First-principles data

Calculations on cadmium on the silver site in tetragonal AgAl4 (#139) (1 in 5) with PET-OMAD-S (machine-learned potential) yield a substitution energy E_sub of 0.6 eV. Calculations on gallium on the zinc site in hexagonal Au3Zn (#187) (1 in 9) with r²SCAN (remark: doubtful) yield a substitution energy E_sub of 0.0 eV.